Simulation summary

At the RPBE on r2SCAN geometries level, a recoil event initiated on the boron sublattice of boron nitride (BN) (hexagonal BN structure, bonded to 3 N, 192-atom cell at 0 K, at r2SCAN+rVV10's lattice, kicked about 3° off [0001], 88° from pointing at a bonded neighbour, on a line that passes 0.2 Å from the N atom 3.2 Å ahead, one trajectory after a recoil of 39.1 eV) (remark: not checked against measurements) shows an E_stored (relaxed defect configuration) of 8.89 eV.

According to DFT-r2SCAN, a recoil event initiated on the nitrogen sublattice of disilicon dinitride oxide (Si2N2O) (sinoite structure, axes c < b < a, PKA bonded to 3 Si, 200-atom supercell, 0 K, recoil about 3° off [001] and 63° from the nearest bond direction, impact parameter 0.2 Å to the N atom 4.8 Å ahead, single trajectory at 61.6 eV PKA energy) (remark: not checked against measurements) has an E_stored (relaxed defect configuration) of 7.96 eV.

At the DFT-r2SCAN level, a recoil event initiated on the oxygen sublattice of indium gallium zinc oxide (InGaZnO4) (layered Ga/Zn-ordered structure (b < a < c), 1 Ga + 3 In bonded neighbours, 182-atom box, T = 0 K, kick tilted about 3° from [010], 43° off the nearest bond direction, miss distance 0.2 Å to the O atom 3.3 Å ahead, single 15.7 eV run) (remark: not checked against measurements; may depend on the k-points and the cell's size) shows an E_stored (relaxed defect configuration) of 6.00 eV.